At the rev-vdW-DF2 level, adsorbed N₂O on Rh(111) with preadsorbed CO at 9.9 per nm² (1.01 nm² cell) shows a shortest bond from adsorbate N to surface Rh of 2.06 Å, a N-N bond length within the adsorbate of 1.14 Å and a N-O bond length within the adsorbate of 1.18 Å.